clean strained-Si (001) surface (2×1, +1.5% in-plane strain), neutral S atom on Si's site, 2.44 nm² supercell by r2SCAN+rVV10 (remark: includes a rearrangement of the surface; the reference's carrier lies at the surface, so it depends on that one's depth) => mean length of the S atom's bonds to the host (in the second atomic layer) 2.42 Å, mean length of the S atom's bonds to the host (in the fourth atomic layer (under a dimer row)) 2.23 Å
antiparallel bilayer of H-WTe2 on SnS2 in AbC AcA stacking, anion positions in capital letters, lowest plane first, strained to remove the lattice mismatch by optB86b-vdW (remark: not checked against measurements; rough, as the gap is nearly or fully closed) => valence band maximum relative to the vacuum above -4.965 eV, conduction band minimum relative to the vacuum above -4.874 eV
α-cristobalite SiO2(101) with a surface NH2 density of 4.9 nm⁻², band of the antisymmetric N-H stretch of weakly hydrogen-bonded NH2 bonded to Si (2 modes per cell) at the reacting site after the step N-H* + HfCl4 → N-HfCl3* + HCl, 1.6 nm² surface cell by rev-vdW-DF2 (remark: not checked against measurements; one of several forms of this termination; the product may have lower forms) => infrared intensity (per cell, field normal to the surface) 8.5 km/mol
layered hexagonal (held flat) Al0.75Sc0.25N with Zr on 6.25% of the cation sites and compensating vacancies on 2.08% of the cation sites, clamped to the wurtzite phase's (0001) plane at -1% biaxial strain, one quasi-random Al32Sc12Zr3N48 cell by PBEsol (remark: not checked against measurements) => energy relative to the wurtzite film 213.5 meV per formula unit
a-InGaO (In:Ga = 1:2), Ga atom (bonded to 5 O; 2.93 Å from the defect) at an O vacancy holding one H (charge -1; as H on metal; the missing O was bonded to 3 Ga; nearest metals Ga at 1.9 Å, Ga at 2.2 Å, Ga at 2.5 Å, Ga at 2.5 Å and Ga at 2.9 Å) by LAK on r2SCAN geometries (remark: such values missed their lab check; a learned potential made the glass; metals trap two of the electrons, and in HSE06 such forms are almost never as stable as charge +1; includes a lasting rearrangement of the glass) => quadrupole coupling C_Q of ⁷¹Ga 12.1 MHz
a-GaZnO (Ga:Zn = 1:5), Zn atom (bonded to 4 O; 3.47 Å from the defect) at an O vacancy holding two H (charge 0; as two H on metals; the missing O was bonded to 1 Ga and 3 Zn; nearest metals Ga at 1.8 Å, Zn at 2.0 Å, Zn at 2.7 Å, Zn at 2.8 Å and Zn at 3.1 Å) by r2SCAN (remark: not checked against measurements; a learned potential made the glass; with the core hole its sign may differ) => initial-state Zn 1s binding-energy shift (relative to its element's mean in the defect-free film) 0.03 eV, initial-state Zn 1s binding-energy shift (relative to the same atom without the defect) -0.15 eV
CH2NCHCH adsorbate on Ni2Al3(10-11), Al-terminated by r2SCAN+rVV10//rev-vdW-DF2 (remark: the same calculation in rev-vdW-DF2 missed its lab check) => formation energy (against CH4(g), NH3(g) and H2(g)) 2.95 eV
baddeleyite (zirconia), C-Sr pair (C(O)–Sr(Zr)), charge +2, at a 3-fold site of O, C1 symmetry, local vibrational mode: the 3rd highest of 3 by PBEsol at r2SCAN's lattice (remark: its lab check passed, but had no case like this; the structure may be metastable in r2SCAN) => harmonic wavenumber 828 cm-1
niobium substituting for hafnium near the interface of amorphous HfO2 on amorphous SiO2, at a depth of 0.2 Å in amorphous HfO2 from interface 2, 7-fold coordinated by O by r2SCAN (remark: one site in one model; one charge is only metastable; the glass itself may hold the carrier; includes a wider rearrangement of the stack; not converged with the cell's size; the same calculation in HSE06 missed its lab check) => transition level above valence band of amorphous HfO2 (-3/-4) 4.64 eV
surface of amorphous HfO2, initially bare, where 10.0 O per nm² are each replaced by 2 F, recoil ejection of HfF from the surface, HfF (bridging ligands included) kicked normal to and out of the surface, 5 Hf-O, 2 Hf-F and 1 F-Hf bonds to the surface, Hf lying 3.97 Å below the top atom, 1.19 nm² lateral cell, 0 K by RPBE on r2SCAN geometries (remark: not checked against measurements; a learned potential made the glass) => frozen-atom removal energy (to take neutral HfF far away with every atom frozen) 17.64 eV
Zn2SnO4 (zinc orthostannate) (P4_122, #91), substitutional P impurity at the Sn site (P(Sn)), dopant-favourable growth limit, (Δμ_P, Δμ_Sn) = (-1.92, 0) eV with respect to the elements by r2SCAN with HSE06 band edges + a hydrogenic model with r2SCAN's band mass (remark: not checked against measurements) => formation energy with Fermi level at valence band top (charge 0) 2.68 eV
adsorbate-free Ru(0001), C atom (bonded to H, 2 C and Hf; C-C 1.40 to 1.43 Å, C-Hf 2.50 Å; one of 3 alike) of intact adsorbed Hf(MeCp)2Me(OMe), coverage = 0.63/nm2 by PBEsol ΔSCF on r2SCAN+rVV10 geometries (remark: not checked against measurements; partly dissociated, with a bond stretched by over 18%; at best metastable, as a reacted form is lower) => core-level C 1s binding-energy shift (relative to C bonded to H, 2 C and Hf in gaseous Hf(MeCp)2Me(OMe), a weighted mean over 8 such atoms, after adding the adsorbate-free surface's work function) -0.22 eV
a single Au adatom at a close-packed step of Ta(110) by transition-state theory on RPBE with PBEsol's prefactor (remark: the same calculation in r2SCAN+rVV10 missed its lab check on barriers) => rate per path of descending the step by a hop (25 °C) 1.7e+07 s⁻¹, rate per path of descending the step by a hop (100 °C) 1.5e+08 s⁻¹, rate per path of descending the step by a hop (250 °C) 1.8e+09 s⁻¹, rate per path of descending the step by a hop (400 °C) 7e+09 s⁻¹
zinc-blende Si0.5Ge0.5, H-O pair (H(i)–O(i)), ordered compound, not a random alloy, M_tot(q = 0) = 1 μB, M_tot(q = -1) = 0 μB by DD-r2SCAN + one-dimensional multiphonon theory with HSE06 coupling (remark: one charge is never the lowest (negative U); from an extrapolated curve; near or past the s-wave limit, so it only shows fast capture; such values missed their lab check badly, and real capture can be far faster) => direct multiphonon capture cross-section at 300 K (hole capture at charge -1) 2.5e-13 cm²
amorphous Y2O3 network, reaction Y-O + NH3 → Y-NH2 + H-O of one molecule with one Y-O bond, reaction at one typical 2.21 Å bond, where the attacked Y has 6 O ligands and the departing O binds 4 Y at 94°, 106° and 132° to that bond by r2SCAN+rVV10 (remark: barely checked against measurements; a learned potential made the glass; other bonds change too; probably about 0.2 eV too low, to judge by coupled cluster on molecules; the search is unsure in glasses with a metal; the highest of 2 saddles; includes the molecule's move from another atom, where it may react more easily; the attacked bond doesn't fully break) => activation barrier (from the molecule's lowest state beside the bond) 1.07 eV
GaAs(110), with one OH on each top Ga and one H on each top As, band of the torsion of OH bonded to Ga (the 2nd highest in wavenumber of 3 such; one mode per cell) at the reacting site after the step O-H* + MoO2Cl2 → O-MoO2Cl* + HCl, 1.4 nm² cell by r2SCAN+rVV10 (remark: not checked against measurements; the product may have lower forms) => infrared intensity (per cell, field normal to the surface) 9.9 km/mol
a-InGaO (In:Ga = 3:1), O atom (neighbours In at 2.12 Å (which has 5 O), In at 2.15 Å (5 O), In at 2.21 Å (5 O), In at 2.58 Å (7 O)), melt-quench model no. 5, without defects by LAK ΔSCF on r2SCAN geometries (remark: not checked against measurements; a learned potential made the glass) => core-level O 1s binding-energy shift (relative to its element's mean in the defect-free film) -0.58 eV
shorted capacitor of wurtzite Al0.67Sc0.33N (0001) on Al(111) and under Ru(0001), 8 cation planes thick, ordered alloy with zigzag chains of the rarer cation, fcc Al and hcp Ru strained to fit the film, abrupt single-domain model, at the bottom electrode by RPBE on r2SCAN+rVV10 geometries (remark: the same calculation in r2SCAN+rVV10 missed its lab check; an electrode reconstructed; includes any change in the interface's bonding) => change in the electron barrier on polarization switching (pointing away from the electrode minus toward it) 0.09 eV
InF3(01-12) surface, ligand transfer F* + SnCl4 → Cl* + SnFCl3, which hands Cl to a top In atom (originally bonded to 6 F), 1.17 nm² supercell by rev-vdW-DF2//r2SCAN+rVV10 (remark: not checked against measurements) => energy of the most strongly bound state found (relative to the separated reactants) -1.37 eV, reaction energy (from the most strongly bound state found to the separated products) 1.35 eV
bare rutile SnO2(110), ordered monolayer of the amine C4H11N (R-NH2 → RNH2*, R = butyl), molecular coverage 4.66 nm⁻², 2 per periodic cell by rev-vdW-DF2 (remark: this kind of calculation missed its lab check; sensitive to the slab's thickness; such tilts were far too large; not every molecule is bonded to the surface) => mean tilt of the tails from the surface normal 31.5 degrees
hydroxylated α-Al2O3(0001) surface with 15.3 bridging OH groups per nm², Mg atom (bonded to 3 C, and to 3 O of the surface) of intact adsorbed MgCp2, coverage = 0.73/nm2 by r2SCAN ΔSCF on r2SCAN+rVV10 geometries (remark: its lab check passed, but had no case like this; partly dissociated, with a bond stretched by over 18%; its calibration, in a metal, may not carry over) => core-level Mg 2p3/2 binding energy (from the vacuum level of the adsorbate-free surface, calibrated to one measured line) 53.83 eV
perovskite SrTiO3 with 2 N for O and 1 O vacancy in 8 formula units, lowest arrangement found, stress-free, space group P1, pseudocubic axes a ≤ b ≤ c by LDA (remark: the same calculation in r2SCAN+rVV10 missed its lab check; functionals disagree on whether it's polar; the cell is polar, so this may be a frozen ferroelectric's response; omits the quantum motion that keeps real SrTiO3 non-polar) => soft-mode frequency along a 106 cm-1, soft-mode frequency along c 99 cm-1, soft-mode share of the ionic permittivity along a 0.15, soft-mode share of the ionic permittivity along c 0.10
AlH2F* on Al/Ru-terminated RuAl(110) by detailed balance with unit sticking on r2SCAN+rVV10//rev-vdW-DF2 (remark: the same calculation in rev-vdW-DF2 missed its lab check on binding energies; the slab's lower magnetic state isn't used) => log10 of the desorption rate constant in s⁻¹ (200 °C) -29.0, log10 of the desorption rate constant in s⁻¹ (300 °C) -21.1, log10 of the desorption rate constant in s⁻¹ (400 °C) -15.6
c-silicon, Zn-Cr pair (Zn(Si)–Cr(i)), defect charge 0, total spin 2, approximate point group Cs by r2SCAN on HSE06 geometries => net spin on all the Cr atoms 3.49 electrons, net spin on all the Si atoms 0.54 electrons, net spin on all the Zn atoms -0.03 electrons
a-InGaO (In:Ga = 1:1), O atom (bonded to 2 In and 1 Ga at 1.93 to 2.12 Å), melt-quench model no. 5, without defects by r2SCAN (remark: such values missed their lab check; a learned potential made the glass) => quadrupole coupling C_Q of ¹⁷O 2.50 MHz, field-gradient asymmetry η 0.86
amorphous indium gallium zinc oxide with an atomic ratio of In:Ga:Zn = 10:1:1, O atom (of a hydroxyl; neighbours Zn at 1.99 Å (which has 5 O), In at 2.25 Å (6 O), In at 2.33 Å (5 O); H at 0.988 Å; 0.99 Å from the defect) at interstitial H (charge +1; as a hydroxyl; nearest metals Zn at 2.5 Å, In at 2.8 Å, In at 2.9 Å, In at 2.9 Å and In at 3.0 Å) by r2SCAN with half a core hole (remark: such values missed their lab check; a learned potential made the glass) => shift of the onset of the O K-edge absorption (relative to the same atom without the defect) 2.24 eV, shift of the centroid of the O K-edge absorption (relative to the same atom without the defect) 1.66 eV
amorphous indium gallium zinc oxide with an atomic ratio of In:Ga:Zn = 1:1:4, O atom (neighbours Ga at 1.85 Å (which has 4 O), Zn at 1.94 Å (4 O), In at 2.05 Å (2 O); 3.57 Å from the defect) at an O vacancy holding one H (charge 0; as H on metal; the missing O was bonded to 1 In and 2 Zn; nearest metals Zn at 1.8 Å, Zn at 1.9 Å, In at 2.5 Å, Zn at 2.8 Å and In at 3.0 Å) by LAK on r2SCAN geometries (remark: not checked against measurements; a learned potential made the glass; this form is never the stable one in HSE06) => isotropic ¹⁷O hyperfine coupling -45.8 MHz, principal ¹⁷O hyperfine value (smallest in size) -27.6 MHz, principal ¹⁷O hyperfine value (middle in size) -27.8 MHz, principal ¹⁷O hyperfine value (largest in size) -82.1 MHz
amorphous La2Si2O7 network, reaction La-O + NH3 → La-NH2 + H-O of one molecule with one La-O bond, minimum over the sampled bonds of this type by PBE0-D3(BJ) on r2SCAN+rVV10 geometries (remark: the same calculation in r2SCAN+rVV10 missed its lab check on reaction energies; a learned potential made the glass; the search is unsure in glasses with a metal; the attacked bond doesn't fully break) => reaction energy (from the free gas and the empty glass, negative if favourable) -0.46 eV
amorphous Ga-Zn oxide (Ga:Zn = 2:1), Ga atom (with a share of the trapped electrons; neighbours O at 1.85, 1.86 and 1.86 Å; nearest metal Ga at 2.41 Å; 3.45 Å from the defect) at interstitial H (charge -1; as a hydroxyl; nearest metals Ga at 2.3 Å, Zn at 2.5 Å, Ga at 2.7 Å, Zn at 2.8 Å and Ga at 2.9 Å) by r2SCAN ΔSCF (remark: not checked against measurements; a learned potential made the glass; metals trap two of the electrons; without the cell's charged background, about 0.2 eV higher per unit of positive charge) => core-level Ga 2p binding-energy shift (relative to its element's mean in the defect-free film) -0.83 eV
SiO2 on the {0001} faces of 4H-SiC (structural model 4), C atom (bonded to 1 H at 1.08 Å and 3 C at 1.62 to 1.66 Å; 1.2 Å from the defect's centre; 0.9 Å into the 4H-SiC from the interface at the Si face (0001) of 4H-SiC) at a regular C-C bond with added 2 F (charge -2; 0.2 Å into the amorphous SiO2 from the interface at the Si face (0001) of 4H-SiC) in a stack by HSE06 (remark: one small model of the interface; the passivant doesn't stay bonded at the defect) => intrinsic-atomic-orbital (IAO) charge of C (ground state) -0.10 e
atomic H on Mo(321) pre-covered by ethylbenzene at 1.2 molecules/nm², 1.67 nm² cell, PhEt: ethylbenzene by optB88-vdW//rev-vdW-DF2 (remark: the same calculation in rev-vdW-DF2 missed its lab check on clean surfaces; the clean surface's cell may differ in width) => change in adsorption energy from the clean surface (positive if weaker) -0.02 eV
amorphous indium gallium zinc oxide with an atomic ratio of In:Ga:Zn = 2:1:1, In atom (neighbours O at 2.16, 2.18, 2.22, 2.24 and 2.37 Å; H at 1.77 Å; nearest metal Ga at 2.89 Å; 1.77 Å from the defect) at interstitial H (charge -1; as H on metal; nearest metals In at 1.8 Å, In at 2.7 Å, Zn at 2.8 Å, Zn at 2.9 Å and Zn at 3.5 Å) by r2SCAN ΔSCF (remark: not checked against measurements; a learned potential made the glass; usually not the lowest form at this charge; without the cell's charged background, about 0.2 eV higher per unit of positive charge) => core-level In 3d binding-energy shift (relative to its element's mean in the defect-free film) -0.13 eV